Computed values

α-Al2O3, interstitial Ni atom, neutral / PBEsol / distance from Ni to O (the nearest O) 1.83 Å / stretching force constant between Ni and O (the nearest O) 15.9 eV/Å² / distance from Ni to O (the 2nd nearest O) 1.84 Å / stretching force constant between Ni and O (the 2nd nearest O) 15.0 eV/Å² / distance from Ni to Al (the nearest Al) 2.16 Å / stretching force constant between Ni and Al (the nearest Al) 10.6 eV/Å²
bixbyite In2O3 (Ia-3), interstitial Ni, charge +2, 2 unpaired electrons / PBEsol / distance from Ni to O (the 3 nearest O) 2.08 Å / stretching force constant between Ni and O (the 3 nearest O) 2.6 eV/Å² / distance from Ni to O (the 4th to 6th nearest O) 2.30 Å / stretching force constant between Ni and O (the 4th to 6th nearest O) -0.6 eV/Å² / distance from Ni to In (the nearest In) 2.56 Å / stretching force constant between Ni and In (the nearest In) 5.7 eV/Å²